Simulation summary

Ce₃Li₂NaS₆ [C2/m] by AM05 (remark: doubtful: it includes the strain energy of another functional's geometry) => energy of mixing from NaCeS2 and LiCeS2 in the R-3m structure 9.132 meV/atom